DFT results

crystal; system; theory; remark; log10 of the uptake selectivity for Ru(0001) over SiOCH (ratio of rates) at 250 °C; log10 of the uptake selectivity for Ru(0001) over SiOCH (ratio of rates) at 350 °C
bare Ru(0001) versus methylated amorphous SiO2 (a model of SiOCH), with 2.8 Si-CH3 and 1.4 OH per nm²; "initial uptake of bis(ethylcyclopentadienyl)ruthenium after the inhibitor benzotriazole (100 Pa; a full layer wherever it stays), precursor at 10 Pa"; transition-state theory on rev-vdW-DF2//r2SCAN+rVV10 (no better than guessing on published processes); "this method missed its lab check on sticking probabilities; first steps on ideal surfaces, not a film's selectivity; one patch of a glass that a learned potential made; the slab may have a lower form; this approach missed its lab check on selectivity; uptake on Ru(0001) may be too high; uptake on SiOCH may be too high"; 17.5; 14.3